Computed values

formula & symmetry & system & method & remark & result \\
\hline
Rb6Au2S & Pnnm & - & DFT (r2SCAN) & - & states at Fermi level with spin-orbit coupling 0.28 per eV per atom \\
Np1 O8 Po1 V2 & Cm, monoclinic & - & r2SCAN+U & - & electrons per atom (filled shells, Po 6p) 1.6; band centre from the valence band top (filled shells, Po 6p) -6.95 eV; electrons per atom (filled shells, O 2p) 4.8; band centre from the valence band top (filled shells, O 2p) -4.82 eV \\
Co1 O8 Ru1 Sr4 & Cmmm, orthorhombic & - & r2SCAN+U & - & electron mass (along a) 6.1 m_e; electron mass (along c) 6.4 m_e \\
In1 Ti2 Zn2 & Cmmm, orthorhombic & - & DFT (r2SCAN) & - & mean Bader charge (Ti) 1.06 e; mean Bader charge (Zn) -0.67 e; mean Bader charge (In) -0.79 e \\
Cu2 Sb3 & R-3c, rhombohedral & Mössbauer signal from 121Sb nuclei & DFT (r2SCAN) & - & isomer shift against InSb (Sb) -2.19 mm/s; quadrupole coupling (Sb) -5.73 mm/s; field gradient Vzz (Sb) 13.1 ×10²¹ V/m²; field gradient's asymmetry (Sb) 0.88 \\
Au1 Ba2 Pd3 Sn4 & P-4m2, tetragonal & - & DFT (r2SCAN) & - & states at the Fermi level 0.50 per eV per atom \\
C2 N1 V6 & P-31m, trigonal & - & DFT (r2SCAN) & - & interband ε2 (3 eV) 20; interband ε2 (5 eV) 8.1 \\
Ca2Au3Si & Cm & - & DFT (r2SCAN) & - & unscreened plasma energy of free electrons 3.58 eV; least unscreened plasma energy over polarisations 3.12 eV; lowest plasmon 11.40 eV; sunlight absorbed by an opaque piece 44 %; daylight through a 10 nm film 26 %; width of hyperbolic range 0.00 eV \\
Mg3 Si2 & P4/mbm, tetragonal & - & DFT (r2SCAN) & - & resistivity times mean free path along worst axis 24.5 ×10⁻¹⁶ Ω m² \\
Al1 As1 Se3 & C2/m, monoclinic & - & r2SCAN+rVV10 & - & computed least direct gap 1.03 eV \\
Cr2 F8 Mn1 Zn1 & C2/m, monoclinic & - & r2SCAN+U & - & site moments (Mn) -4.21 μB; site moments (Cr) 3.11 μB \\
Br1 La1 Rh1 & R-3m, rhombohedral & - & r2SCAN+rVV10 & - & volume 28 Å³ per atom \\
CaLa2ZrAs4 & P2/m & - & r2SCAN+rVV10 & - & shear modulus 47.1 GPa; Young's modulus 117 GPa; Poisson ratio 0.24; density 5.69 g/cm³; hydrostatic bulk modulus 76.3 GPa; universal anisotropy index 0.81 \\
Na1 S4 U1 Y1 & Imma, orthorhombic & - & r2SCAN+rVV10 & - & hole mass (along b) 1.2 m_e; hole mass (along c) 21 m_e; hole mass (along a) 42 m_e \\
Al12 Ru1 Y4 & Im-3m, cubic & - & DFT (r2SCAN) & - & interband ε2 (0.5 eV) 70; interband ε2 (0.75 eV) 40; interband ε2 (1 eV) 36; interband ε2 (1.25 eV) 34; interband ε2 (1.5 eV) 24; interband ε2 (2 eV) 22 \\
Cs2ZrBr5Cl & I4mm & - & r2SCAN+rVV10 & - & distance to the next valence band 0.02 eV \\
Cs4 Se8 Sm3 Tm1 & R-3m, rhombohedral & - & r2SCAN+rVV10 shifted to the HSE06 gap & - & refractive index at 589 nm (across c) 2.49; refractive index at 589 nm (along c) 2.37 \\
Cl8 O3 P2 Sn1 & P-1, triclinic & - & r2SCAN+rVV10 shifted to the HSE06 gap & - & refractive index at long wavelengths 1.72; electronic permittivity 2.95; refractive index at 589 nm 1.74; birefringence at long wavelengths 0.031; birefringence at 589 nm 0.034; Abbe number 42 \\
Bi2 Hf4 Ir1 & I4/mcm, tetragonal & - & DFT (r2SCAN) & - & interband ε2 (3 eV) 12; interband ε2 (5 eV) 12 \\
Ce1 Mg1 Tl1 & P-62m, hexagonal & - & DFT (r2SCAN) & - & absorption of a small sphere in water (400 to 700 nm) 17 μm²/μm³; absorption of a small sphere in water (700 to 1350 nm) 3.5 μm²/μm³ \\
Ca2 Ir3 Ni1 & R-3m, rhombohedral & - & DFT (r2SCAN) & - & interband ε2 (0.5 eV) 50; interband ε2 (0.75 eV) 55; interband ε2 (1 eV) 51; interband ε2 (1.25 eV) 55; interband ε2 (1.5 eV) 58; interband ε2 (2 eV) 26 \\
Hf4CuGe & I422 & - & DFT (r2SCAN) & metallic, and in good metals electrons carry most of the heat & bulk over shear modulus 2.82; longitudinal sound speed 3.96 km/s; transverse sound speed 1.94 km/s; mean sound speed 2.18 km/s; Debye temperature 244 K; minimum lattice thermal conductivity 0.62 W/(m K) \\
Ag1 Sn1 & Cmcm, orthorhombic & - & DFT (r2SCAN) & - & states at Fermi level with spin-orbit coupling 0.36 per eV per atom \\
Co1 O8 Os2 Rb1 & C2/m, monoclinic & - & hybrid DFT (HSE06) & - & sizes of the largest moments within atomic spheres (Co) 2.52 μB; sizes of the largest moments within atomic spheres (Os) 0.48 μB; sizes of the largest moments within atomic spheres (O) 0.14 μB \\
LaYIr2Ge4 & Immm & - & DFT (r2SCAN) & - & states at the Fermi level per eV per atom of its element (La 5d) 0.53; states at the Fermi level per eV per atom of its element (La 4f) 0.068; states at the Fermi level per eV per atom of its element (Y 4d) 0.35; states at the Fermi level per eV per atom of its element (Ir 5d) 0.38; states at the Fermi level per eV per atom of its element (Ge 4s) 0.023; states at the Fermi level per eV per atom of its element (Ge 4p) 0.24 \\
Fe2IrSi & F-43m & - & DFT (r2SCAN) & - & mean Bader charge (Fe) 0.40 e; mean Bader charge (Ir) -1.48 e; mean Bader charge (Si) 0.68 e \\
RbCeSn2Br8 & P-1 & - & r2SCAN+U & - & distance to the next valence band of its spin 0.42 eV; distance to the valence top of the other spin 0.41 eV \\
As1 Ba1 Ca2 Sb1 & P4mm, tetragonal & - & r2SCAN+rVV10 & - & formation energy -1.2 eV per atom \\
Ca1 Pd2 Si2 & I4/mmm, tetragonal & - & DFT (r2SCAN) & - & plasma frequency 5.30 eV; rms Fermi velocity 6.07 ×10⁵ m/s; resistivity times mean free path 11.2 ×10⁻¹⁶ Ω m²; lowest plasma frequency 5.17 eV; highest plasma frequency 5.54 eV; resistivity times mean free path along best axis 11.0 ×10⁻¹⁶ Ω m² \\
Pd1 Ru2 Sc8 & Imm2, orthorhombic & - & DFT (r2SCAN) & - & formation energy -0.4 eV per atom \\
YCuGa & P63/mmc & - & DFT (r2SCAN) & - & nearest neighbours (Cu–Ga) 2.49 Å; nearest neighbours (Y–Cu) 3.06 Å \\
Pt1 Rh2 Y3 & P4/mmm, tetragonal & - & DFT (r2SCAN) & - & nearest neighbours (Y–Rh) 2.96 Å; nearest neighbours (Y–Pt) 3.00 Å \\